- reaction Rh(MeCp)(chd)* → Rh(cyclo[C(CH2)CHCHCHCH])(chd)* + H* on Rh(211) precovered with 7.9 O per nm², 1.78 nm² cell, chd: 1,3-cyclohexadiene: r2SCAN+rVV10//rev-vdW-DF2 (remark: the same calculation in rev-vdW-DF2 missed its lab check on clean surfaces' barriers; the layer rearranges into a higher form than its reference, and a lower one may exist; an adsorbate's ring lies on the surface, and has nearly left its metal; the slab's lower magnetic state isn't used) activation barrier from the adsorbed reactant 0.49 eV
- Mo(N(CH₃)₂)4* → Mo(CH₃NCH₂)(N(CH₃)₂)3* + H* on Al-precovered Mo(321) (5.4 Al/nm²), surface cell area 1.67 nm²: RPBE//rev-vdW-DF2 (remark: the reactant is unbound in this method, so this means little) activation barrier from the adsorbed reactant 0.26 eV
- dissociation of adsorbed SiHCl₃ into adsorbed SiHCl₂ and Cl on PF₃-precovered Ni/Si-terminated NiSi(111) (2.6 PF₃/nm²), surface cell area 1.16 nm²: r2SCAN+rVV10//rev-vdW-DF2 (remark: the same calculation in rev-vdW-DF2 missed its lab check on clean surfaces' barriers; the layer rearranges into a higher form than its reference, and a lower one may exist; the saddle is mainly another motion than the bond's breaking) activation barrier from the adsorbed reactant 0.63 eV, reverse activation barrier from the separately adsorbed products 2.24 eV, energy of the transition state relative to the gas-phase reactant 0.23 eV
- reaction Ru(CH2CHCHCH2)(PhEt)* → Ru(cyclo[C(CHCH3)CHCHCHCHCH])(CH2CHCHCH2)* + H* on Ru(0001) precovered with 1.3 PhEt per nm², 1.59 nm² cell, PhEt: ethylbenzene: r2SCAN+rVV10//rev-vdW-DF2 (remark: the same calculation in rev-vdW-DF2 missed its lab check on clean surfaces' barriers; an adsorbate's ring lies on the surface, and has nearly left its metal) activation barrier from the adsorbed reactant 0.44 eV
- elementary step SiH₃N(CH₃)₂* → N(CH₃)₂* + SiH₃* on the Si-terminated tetragonal MoSi₂(112) slab bearing 6.5 Br per nm², surface cell area 1.24 nm²: rev-vdW-DF2 (remark: this method missed its lab check on clean surfaces' barriers; the surface itself rearranges; the layer rearranges into a higher form than its reference, and a lower one may exist; the layer has a lower arrangement that the search missed; the barrier may be too high, as the path starts above the reactants' lowest state) activation barrier from the adsorbed reactant 1.82 eV
- TiBr₄(ads) → TiBr₃(ads) + Br(ads) on Al₃Ti(110) (Al termination, H precoverage 17.1 nm⁻²), surface cell area 1.4 nm²: rev-vdW-DF2 (remark: this method missed its lab check on clean surfaces' barriers; the layer rearranges into a higher form than its reference, and a lower one may exist; the search may have missed a lower arrangement of the layer) activation barrier from the adsorbed reactant 0.60 eV
- reaction IrCp(CO)2* → Ir(cyclo[CCHCHCHCH])(CO)2* + H* on Ir(211) precovered with 7.7 CO per nm², surface cell area 1.82 nm²: r2SCAN+rVV10//rev-vdW-DF2 (remark: the same calculation in rev-vdW-DF2 missed its lab check on clean surfaces' barriers; an adsorbate's ring lies on the surface, and has nearly left its metal; an adsorbed state may be short-lived) activation barrier from the adsorbed reactant 0.92 eV
- surface decomposition of SiHBr₂* to SiHBr* + Br* on the Si termination of Mo₅Si₃(110): rev-vdW-DF2 (remark: this method missed its lab check) activation barrier from the adsorbed reactant 0.78 eV
- formation of SiI₂* and an adsorbed iodine atom from SiI₃* on silicon-terminated C49-type TiSi₂(021) (Miller indices for a < c < b): r2SCAN+rVV10//rev-vdW-DF2 (remark: the same calculation in rev-vdW-DF2 missed its lab check; the surface itself rearranges; an adsorbate has partly split; DFT didn't follow the whole path; the saddle is mainly another motion than the bond's breaking) activation barrier from the adsorbed reactant 0.29 eV
- dissociation of Si₃H₈* into SiH₃SiHSiH₃* and H* on the Si-terminated NiSi₂(111) surface precovered with 15.6 Si atoms/nm², surface cell area 1.15 nm²: RPBE//rev-vdW-DF2 (remark: the reactant is unbound in this method, so this means little) activation barrier from the adsorbed reactant 0.76 eV
- surface decomposition of CH₃OH* to CH₃O* + H* on the Al termination of NiAl(100): rev-vdW-DF2 (remark: this method missed its lab check) activation barrier from the adsorbed reactant 0.25 eV, energy of the transition state relative to the gas-phase reactant -0.79 eV
- reaction Pt(CH2CHCH2)2* → Pt(CH2CHCH2)* + CH2CHCH2* on Si-terminated PtSi(011) (axes b < a < c) precovered with 3.8 N(CH3)2 per nm², surface cell area 1.58 nm²: rev-vdW-DF2 (remark: this method missed its lab check on clean surfaces' barriers) activation barrier from the adsorbed reactant 0.25 eV, energy of the transition state relative to the gas-phase reactant -1.58 eV
- reaction Ti(CH3)2Cp2* → Ti(cyclo[CCHCHCHCH])(CH3)2(Cp)* + H* on N/Ti-terminated TiN(100): r2SCAN+rVV10//rev-vdW-DF2 (remark: the same calculation in rev-vdW-DF2 missed its lab check) activation barrier from the adsorbed reactant 1.07 eV, energy of the transition state relative to the gas-phase reactant -0.01 eV
- the reaction Si(CH3)2* → SiCH3* + CH3* on Al/Cu-terminated θ-CuAl2(101): rev-vdW-DF2 (remark: this method missed its lab check) activation barrier from the adsorbed reactant 1.00 eV
- *Hf(NH)F → *HfNF + *H on the Hf/N-terminated HfN(100) facet: rev-vdW-DF2 (remark: this method missed its lab check; the barrier may be too low, as DFT didn't follow the whole path) activation barrier from the adsorbed reactant 1.19 eV
- CH₂C(O)CHC(O)O* → CHC(O)CHC(O)O* + H* on Pt(111): rev-vdW-DF2 (remark: this method missed its lab check) activation barrier from the adsorbed reactant 0.99 eV
- decomposition AlH(CH₃)₂Cl* → AlH(CH₃)Cl* + CH₃* on CuAl(001) in its η2 phase (Al/Cu-terminated, axes b < c < a): rev-vdW-DF2 (remark: this method missed its lab check) activation barrier from the adsorbed reactant 0.21 eV
- Ta(CH₃)₂(NH₂)Cl₂* → Ta(CH₃)₂Cl₂* + NH₂* on TaN(101̄1) (ε phase, N-term.): RPBE//rev-vdW-DF2 (remark: a bond is so stretched that an adsorbate may be little more than its pieces) activation barrier from the adsorbed reactant 0.15 eV
- the reaction CH2NH2* → CHNH2* + H* on Si/Ti-terminated Ti5Si3(0001): rev-vdW-DF2 (remark: this method missed its lab check; the program warned about an electronic state; the barrier may be too low, as DFT didn't follow the whole path) activation barrier from the adsorbed reactant 0.97 eV
- CH₄* → CH₃* + H* on Si-terminated NbSi₂(101̄2) with 7.8 CH₃ nm⁻² preadsorbed, surface cell area 1.53 nm²: r2SCAN+rVV10//rev-vdW-DF2 (remark: the same calculation in rev-vdW-DF2 missed its lab check on clean surfaces' barriers; the surface itself rearranges; may include a further rebuilding of the surface) activation barrier from the adsorbed reactant 1.31 eV, energy of the transition state relative to the gas-phase reactant 1.16 eV, energy of the transition state less that on the clean surface, both relative to the gas 0.31 eV
- Si₃H₈* dissociation to SiH₃SiH₂* and SiH₃* on the Si-terminated CoSi₂(111) surface at a precoverage of 5.4 Co nm⁻², surface cell area 1.12 nm²: RPBE//rev-vdW-DF2 (remark: a pose with a barely broken bond is lower; an adsorbed state may be short-lived; it may split as it lands; the program warned about an electronic state; the path may rise further; only an estimate, as no saddle converged) activation barrier from the adsorbed reactant 0.44 eV
- Al(CH₃)₂Cl(ads) → Al(CH₃)₂(ads) + Cl(ads) on Al₃Ta(110) (Al termination, Br precoverage 7.2 nm⁻²), surface cell area 1.4 nm²: optB88-vdW//rev-vdW-DF2 (remark: the same calculation in rev-vdW-DF2 missed its lab check on clean surfaces' barriers; the surface itself rearranges; the layer rearranges into a lower form than its reference; the layer has a lower arrangement that the search missed; counts from the reactant's rearranged layer; may include a further rebuilding of the surface) activation barrier from the adsorbed reactant 0.60 eV
- the reaction C2H6* → C2H5* + H* on Al-terminated Ni2Al3(10-11): RPBE//rev-vdW-DF2 activation barrier from the adsorbed reactant 1.25 eV, energy of the transition state relative to the gas-phase reactant 1.34 eV
- the reaction AlH3* → AlH2* + H* on Al-terminated D023-ZrAl3(110): RPBE//rev-vdW-DF2 activation barrier from the adsorbed reactant 0.35 eV, energy of the transition state relative to the gas-phase reactant -1.48 eV